Calculated properties

We ran GGA-PBEsol on the band of the rock of CH3 bonded to O (4 modes per cell) at the reacting site after the step O-Hf(OMe)3* → O-HfH(OMe)2* + H2C=O (earlier: Hf(OMe)4 monomer binds at O-H and loses OMe as MeOH) on (101) surface of α-cristobalite SiO₂ with 4.9 Q³ silanols/nm² (1.6 nm² cell) (remark: not checked against measurements; another conformer than in r2SCAN+rVV10; the product may have lower forms; rough, from few k-points) and found that its infrared intensity (per cell, summed over both in-plane directions) is 52 km/mol.